Computed values

cubic perovskite SrNbO3 (Pm-3m), +1.6% biaxial strain in the (111) plane | CHGNet 0.3.0 (machine-learned potential) | energy difference ΔE with respect to the unstrained lattice: 3.293 meV per atom | average of the two in-plane principal stresses (tension taken as positive): 2.421 GPa